PbHgS2 (I-42d, No. 122)
functional: PBEsol
formation energy: -0.2 eV/atom

Ni3Ag6Sn2Bi (P3m1)
functional: HSE06
formation energy: 0.1 eV/atom

Ta4BC (P4/mbm, No. 127)
functional: PET-OMat-S (machine-learned potential)
formation energy: -0.3 eV/atom

Au2Sn3 (P63/mmc, No. 194)
functional: SCAN
remark: doubtful: it includes the strain energy of another functional's geometry
formation energy: -0.2 eV/atom

In6N4PAs (P3m1)
functional: HSE06
formation energy: 0.1 eV/atom

Sr4In5La (P4/mmm, No. 123)
functional: r2SCAN
formation energy: -0.6 eV/atom

ScAgSi (P-62m, No. 189)
functional: rev-vdW-DF2
formation energy: -0.5 eV/atom

Mg4La4CdHg3In4 (P-43m, No. 215)
functional: PBEsol
formation energy: -0.5 eV/atom

zinc titanium nitride (I41/amd, No. 141)
functional: LDA
formation energy: -1.1 eV/atom

Ca3Au2Hg2Sb4 (P-3m1)
functional: MACE-MPA-0 (machine-learned potential)
formation energy: -0.6 eV/atom

Lu3TlC (Pm-3m)
functional: optB88-vdW
formation energy: -0.6 eV/atom

TiNi7 (P-6m2)
functional: AM05
remark: doubtful: it includes the strain energy of another functional's geometry
formation energy: -0.2 eV/atom

Mg2Fe2Ge2N (C2/m, No. 12)
functional: PBEsol
formation energy: -0.3 eV/atom

In3S4 (Fd-3m, No. 227)
functional: PBEsol
formation energy: -0.5 eV/atom

SnSi7C3Ge5 (R3m, No. 160)
functional: PET-MAD-S 1.6 (machine-learned potential)
formation energy: 0.3 eV/atom

MgSc5Mn3Ni3 (Imm2, No. 44)
functional: PET-OMat-S (machine-learned potential)
formation energy: -0.1 eV/atom